Computed values

Formula  Space group  Theory  Remark  Result
erbium cobalt germanide ErCoGe  P-62m  DFT (r2SCAN)  4f moments left out; the magnetic order is undecided  maximum atomic magnetic moment μ<sub>max</sub> 1.66 Bohr magnetons; magnetisation μ<sub>0M</sub> 0.00 T; magnitude of the spin polarisation of the Fermi-level density of states 0.00 %; energy change from FM to the most stable non-FM ordering -85 meV per magnetic atom
MgZr3N4  I4/mmm  DFT (r2SCAN)  -  V/N 11.7 Å³ per atom
ordered Mg<sub>0.25</sub>Zn<sub>0.75</sub>O(105) surface  I4/mmm  DFT (r2SCAN)  -  surface energy per unit area 1.22 J/m²
strontium vanadium antimonide Sr<sub>3</sub>VSb<sub>3</sub>  P-1  DFT (r2SCAN)  the magnetic order is undecided  total magnetic moment per atom 0.00 μ_B/atom
zinc zirconium nitride ZnZrN<sub>2</sub>  I4<sub>1</sub>/amd  DFT (r2SCAN)  -  ρ<sub>calc</sub> 6.61 g/cm3; energy relative to the most stable decomposition products 77 meV atom⁻¹; cohesive energy 5.23 eV per atom
In2V2Te5  Cmcm  r2SCAN+rVV10  -  V/N 27.2 Å³ per atom
barium molybdenum oxide Ba<sub>3</sub>Mo<sub>2</sub>O<sub>9</sub>  R-3c  r2SCAN+rVV10  -  G 34 GPa; modulus of elasticity in tension 90 GPa
intermetallic Co<sub>7</sub>Pt(211) surface  Fm-3m  DFT (r2SCAN)  -  surface energy per unit area 2.41 J/m²